[PBEsol] AuLaSi in P-6m2, No. 187: θD from elastic constants = 256.2 K
[HISS] Ni8Al in I4/mmm, (001) surface, 3.5 Å film (remark: doubtful: the cells may be in different spin or electronic states, so their differences needn't come from the stated change): E_vac − EF = 4.33 eV
[SOGGA11-X] AgCa2CuF2Te2 in P-4m2, No. 115: theoretical VBM–CBM gap = 4.07 eV
[r²SCAN+rVV10] TiMn2O6 in P-31m, (10-10) surface, 4.1 Å film (remark: not the ground state): magnetization M = 0.67 μB/atom
[HSE06] Y3Zn in Cmmm, No. 65: density of states within about 0.4 eV of the Fermi energy = 0.995 states/eV per atom, VRH shear modulus G = 30.33 GPa, modulus of elasticity (Hill average) = 74.70 GPa, polycrystalline Poisson's ratio ν (Hill average) = 0.231, longitudinal wave speed cL in a polycrystal = 4.257 km/s, vt (polycrystal) = 2.517 km/s
[optB86b-vdW] (010)-oriented Co2LaY surface in Amm2, No. 38, 6.0 Å film: density of states within about 0.2 eV of the Fermi energy = 1.251 states/eV per atom
[r²SCAN+SOC] (110)-oriented CaLa4Y surface in P4/mmm, No. 123, 10.4 Å film: theoretical VBM–CBM gap = 0.00 eV
[r2SCAN] CPbSiSn in C2, No. 5: V/N = 21.1 Å³/atom
[vdW-DF] Al2As2BP in P3m1, No. 156: theoretical Eg^dir = 0.475 eV
[r2SCAN] F5Li3OV in P1, No. 1, iron atom occupying a vanadium lattice site (Fe_V), 1 in 4: lattice constant a = 4.931 angstrom, b = 4.935 angstrom, lattice parameter c = 5.148 angstrom, average distance from the dopant site to its nearest neighbor = 1.636 angstrom, relative change in mean atomic volume = -0.149 %
[r2SCAN] Cu4Ni2Pd in P-1, No. 2: density of states within about 0.4 eV of the Fermi energy = 0.872 states/eV per atom
[TM] Ag2CuPO4 in P1, neutral Ag vacancy (5-fold site), 32-atom cell: total spin magnetic moment of the cell = 1.001 μ_B, maximum atom-resolved spin moment = 0.341 μ_B
[r2SCAN] Li2PtAl in F-43m (remark: doubtful): density of states within about 0.4 eV of the Fermi energy = 0.334 states/eV per atom
[r2SCAN] LaAgPb in P63mc, (11-20) surface, 7.3 Å film: surface energy = 1.01 J/m²
[HSE06] GePt2Si2 in P21/m, No. 11: theoretical VBM–CBM gap = 0.00 eV
[HSE06] ordered Ta1.25Nb0.75C in Cm, No. 8, neutral carbon-site vacancy (VC) (next to 3 Nb and 3 Ta), 36-atom cell, from the pure elements (remark: doubtful: it includes the strain energy of another functional's geometry): ΔEf = 3.46 eV
[r2SCAN] Au2CuGaSc4 in R-3m, No. 166, zinc atom occupying a gallium lattice site (ZnGa), 1 in 4: density of states within about 0.4 eV of the Fermi energy = 0.671 states/eV per atom
[LDA] ordered SnS1.25Se0.25Te0.5 in Pm, No. 6: density of states within about 0.4 eV of the Fermi energy = 0.237 states/eV per atom
[SCAN+rVV10] In3N2Y9 in P-3m1, No. 164, tin atom occupying an indium lattice site (SnIn) (site 2 of 2), 1 in 6 (remark: doubtful: it includes the strain energy of another functional's geometry): substitutional energy = -0.18 eV
[PBEsol] (11-20)-oriented AsCNbZr surface in P-3m1, No. 164, 6.7 Å film: surface energy = 2.45 J/m²
[HSE06] BaGeAs2 in I-42d, (110) surface, 13.2 Å film: valence band maximum below the vacuum level = 4.11 eV
[r²SCAN+D3(BJ)] Al6As7B in R3m, No. 160, gallium atom occupying a boron lattice site (GaB), 1 in 4: theoretical maximum gap around the Fermi energy = 0.751 eV, theoretical energy gap between occupied and unoccupied states = 0.751 eV
[LDA] (100)-oriented AgBiSn surface in I4mm, No. 107, 6.7 Å film: surface energy = 0.56 J/m²
[r²SCAN+SOC] (100)-oriented AuCu2Zn surface in I4/mmm, No. 139, 5.6 Å film: density of states within about 0.2 eV of the Fermi energy = 0.314 states/eV per atom